Simulation summary

clean cobalt (0001) surface, ordered monolayer of the alkyne C10H18 (R-C≡CH → RCC* + ½ H2, R = octyl), 3.81 molecules per nm², 1 per cell by r2SCAN+rVV10 on rev-vdW-DF2 geometries (remark: not checked against measurements; uncertain by about 0.2 μB) => spin moment of the ferromagnetic slab after coating minus that before -0.4 μB per molecule
clean nickel (111) surface, ordered monolayer of the thiol C2H6S (R-SH → RS* + ½ H2, R = ethyl), 4.81 molecules per nm², 1 per cell by rev-vdW-DF2 (remark: not checked against measurements; uncertain by about 0.2 μB) => spin moment of the ferromagnetic slab after coating minus that before -0.4 μB per molecule